Compound, System, Functional, Remark, Result
amorphous In-Ga-Zn oxide (In:Ga:Zn = 3:2:1), "In atom (neighbours O at 2.05, 2.11, 2.11, 2.22 and 2.26 Å; nearest metal Ga at 2.91 Å; 2.28 Å from the defect) at an O vacancy (charge +2; the missing O was bonded to 1 In and 2 Ga; nearest metals In at 2.3 Å, Ga at 2.3 Å, Ga at 2.4 Å, In at 2.9 Å and In at 3.4 Å)", HSE06 ΔSCF on r2SCAN geometries, "not checked against measurements; a learned potential made the glass; includes a lasting rearrangement of the glass; without the cell's charged background, about 0.2 eV higher per unit of positive charge", XPS chemical shift ΔEb of the In 3d level relative to its mean in the defect-free film 0.58 eV
amorphous In-Ga-Zn oxide (In:Ga:Zn = 4:1:1), "In atom (neighbours O at 2.10, 2.14, 2.32, 2.33 and 2.44 Å; H at 1.85 Å; nearest metal In at 3.15 Å; 1.85 Å from the defect) at an O vacancy holding one H (charge +1; as H on metal; the missing O was bonded to 3 In; nearest metals In at 2.1 Å, In at 2.3 Å, In at 2.5 Å, In at 3.1 Å and In at 3.2 Å)", LAK ΔSCF on r2SCAN geometries, "not checked against measurements; a learned potential made the glass; without the cell's charged background, about 0.2 eV higher per unit of positive charge", XPS chemical shift ΔEb of the In 3d level relative to its mean in the defect-free film 0.34 eV
amorphous InZnO_x (In/Zn = 2/1), "In atom (neighbours O at 2.06, 2.13, 2.20 and 2.21 Å; H at 1.77 Å; nearest metal Zn at 3.24 Å; 1.77 Å from the defect) at an O vacancy holding two H (charge +2; as one H on metal and a hydroxyl; the missing O was bonded to 4 In; nearest metals In at 2.1 Å, In at 2.3 Å, In at 2.3 Å, In at 2.7 Å and Zn at 3.7 Å)", r2SCAN ΔSCF, "not checked against measurements; a learned potential made the glass; without the cell's charged background, about 0.2 eV higher per unit of positive charge", XPS chemical shift ΔEb of the In 3d level relative to its mean in the defect-free film 0.17 eV
"a-InGaZnO4 (low density, 5.24 g/cc)", "In atom (neighbours O at 2.13, 2.15, 2.16 and 2.32 Å; H at 1.75 Å; nearest metal Ga at 3.00 Å; 1.75 Å from the defect) at an O vacancy holding one H (charge -1; as H on metal; the missing O was bonded to 1 In, 1 Ga and 1 Zn; nearest metals Ga at 1.5 Å, Zn at 1.7 Å, In at 2.3 Å, Zn at 3.0 Å and Zn at 3.3 Å)", HSE06 ΔSCF on r2SCAN geometries, "not checked against measurements; a learned potential made the glass; it may ionize in a larger cell; metals trap two of the electrons, and in HSE06 such forms are almost never as stable as charge +1; without the cell's charged background, about 0.2 eV higher per unit of positive charge", XPS chemical shift ΔEb of the In 3d level relative to its mean in the defect-free film -0.52 eV
amorphous form of In2O3, "In atom (neighbours O at 2.08, 2.08, 2.12, 2.18 and 2.18 Å; nearest metal In at 3.24 Å; 2.55 Å from the defect) at interstitial H (charge +1; as a hydroxyl; nearest metals In at 2.5 Å, In at 2.6 Å, In at 2.7 Å, In at 2.8 Å and In at 3.0 Å)", r2SCAN ΔSCF, "not checked against measurements; a learned potential made the glass; without the cell's charged background, about 0.2 eV higher per unit of positive charge", XPS chemical shift ΔEb of the In 3d level relative to its mean in the defect-free film 0.29 eV
amorphous InGaO_x (In/Ga = 3/1), "In atom (with a share of the trapped electrons; neighbours O at 2.18, 2.22, 2.24 and 2.26 Å; nearest metal In at 2.94 Å; 1.61 Å from the defect) at an O vacancy (charge 0; the missing O was bonded to 3 In; nearest metals In at 1.6 Å, In at 1.8 Å, In at 2.3 Å, Ga at 3.6 Å and In at 3.8 Å)", r2SCAN ΔSCF, not checked against measurements; a learned potential made the glass, XPS chemical shift ΔEb of the In 3d level relative to its mean in the defect-free film -0.21 eV
amorphous HfO2 on amorphous InGaZn4O7, In atom (bonded to 5 O at 2.11 to 2.20 Å; 5.0 Å from the defect's centre; 2.9 Å into the amorphous InGaZn4O7 from the interface) at an O vacancy with added 2 H (charge +4; 2.0 Å into the amorphous InGaZn4O7 from the interface) in a stack, PBEsol ΔSCF on HSE06 geometries, atoms' shifts narrowly missed their lab check; one small model of the interface; includes a wider rearrangement of the stack; the passivant doesn't stay bonded at the defect, "ΔEB(In 3d) referenced to the average line position inside the a-InGaZn4O7 layer without the defect 0.72 eV; initial-state term of the In 3d XPS chemical shift, measured from the mean peak position within the amorphous InGaZn4O7 layer of the model without the defect 0.76 eV; final-state contribution to the In 3d core-level shift relative to the mean line inside defect-free amorphous InGaZn4O7 -0.04 eV"
amorphous In-Ga-Zn oxide (In:Ga:Zn = 1:3:2), "In atom (neighbours O at 2.08, 2.09, 2.10, 2.13 and 2.22 Å; nearest metal Zn at 3.11 Å), defect-free, quenched sample 6", HSE06 ΔSCF on r2SCAN geometries, not checked against measurements; a learned potential made the glass, XPS chemical shift ΔEb of the In 3d level relative to its mean in the defect-free film 0.00 eV
amorphous InGaO_x (In/Ga = 2/1), "In atom (with a share of the trapped electrons; neighbours O at 2.09, 2.23, 2.31 and 2.49 Å; nearest metal Ga at 3.34 Å; 3.39 Å from the defect) at interstitial H (charge -1; as a hydroxyl; nearest metals Ga at 2.6 Å, In at 2.7 Å, In at 2.7 Å, In at 2.8 Å and Ga at 3.0 Å)", r2SCAN ΔSCF, "not checked against measurements; a learned potential made the glass; it may ionize in a larger cell; metals trap two of the electrons, and in HSE06 such forms are almost never as stable as charge +1; without the cell's charged background, about 0.2 eV higher per unit of positive charge", XPS chemical shift ΔEb of the In 3d level relative to its mean in the defect-free film -1.06 eV
amorphous InGaO_x (In/Ga = 1/2), metal with a share of the trapped electrons at an O vacancy holding one H (charge -1; with two electrons trapped on metals), HSE06 ΔSCF on r2SCAN geometries, "not checked against measurements; a learned potential made the glass; without the cell's charged background, about 0.2 eV higher per unit of positive charge; some sites may ionize in a larger cell; some sites aren't minima in HSE06; some sites include a lasting rearrangement of the glass; most sites are probably less stable than at charge +1", "In 3d BE shift vs. the defect-free film's In mean (average of 28 In sites) -0.54 eV; In 3d CLS (min. of 28 In sites, site BE minus average In BE in the defect-free film) -1.21 eV; In 3d core-level binding energy shift relative to the In average in the defect-free film (maximum over 28 sites where the atom is In) 0.05 eV; In 3d XPS binding-energy shift from the element's average in the defect-free film (mean over the 5 sites 3-fold coordinated by O) -0.60 eV; In 3d XPS binding-energy shift from the element's average in the defect-free film (mean over the 13 sites 4-fold coordinated by O) -0.51 eV; In 3d XPS binding-energy shift from the element's average in the defect-free film (mean over the 6 sites 5-fold coordinated by O) -0.57 eV"
"amorphous multicomponent oxide with In, Ga and Zn cations in a mole ratio of 1:1:2", "In atom (with a share of the trapped electrons; neighbours O at 2.07, 2.20, 2.23, 2.35 and 2.40 Å; nearest metal Zn at 3.02 Å; 1.93 Å from the defect) at an O vacancy (charge 0; the missing O was bonded to 2 In, 1 Ga and 1 Zn; nearest metals Ga at 1.6 Å, In at 1.9 Å, Zn at 2.3 Å, In at 2.7 Å and Ga at 3.0 Å)", LAK ΔSCF on r2SCAN geometries, not checked against measurements; a learned potential made the glass; includes a lasting rearrangement of the glass, XPS chemical shift ΔEb of the In 3d level relative to its mean in the defect-free film -0.29 eV
amorphous InGaO_x (In/Ga = 1/5), "In atom (with a share of the trapped electrons; neighbours O at 2.14, 2.20 and 2.22 Å; nearest metal Ga at 2.70 Å; 2.21 Å from the defect) at an O vacancy holding one H (charge -1; as H on metal; the missing O was bonded to 1 In and 2 Ga; nearest metals Ga at 1.6 Å, Ga at 2.0 Å, In at 2.2 Å, Ga at 3.3 Å and Ga at 3.3 Å)", LAK ΔSCF on r2SCAN geometries, "not checked against measurements; a learned potential made the glass; metals trap two of the electrons, and in HSE06 such forms are almost never as stable as charge +1; without the cell's charged background, about 0.2 eV higher per unit of positive charge", XPS chemical shift ΔEb of the In 3d level relative to its mean in the defect-free film -0.39 eV